Simulation summary

Crystal, System, Theory, Remark, Result
one W atom on a free-standing graphene monolayer with a divacancy and 4 substitutional N at its rim, transition state for permeation through the layer, r²SCAN+rVV10, -, distance from the sheet's mid-plane 0.00 Å; QTAIM charge of W 1.82 e; nearest-neighbor W–N distance 1.97 Å; energy cost of deforming the sheet 1.29 eV
one Co atom on free-standing pristine monolayer 1T-PtSe2, where it lands, r²SCAN+rVV10, this method missed its lab check, distance from the sheet's mid-plane 2.57 Å
one V atom on free-standing monolayer 1H-MoS2 with a vacancy of one Mo and all its six S neighbours, where it lands, r²SCAN+rVV10, this method missed its lab check, distance from the sheet's mid-plane 0.00 Å
"one Cu atom on free-standing monolayer h-BN with a single B vacancy, at 6% biaxial tension", at its landing site, r²SCAN+rVV10, this method missed its lab check, distance from the sheet's mid-plane 0.47 Å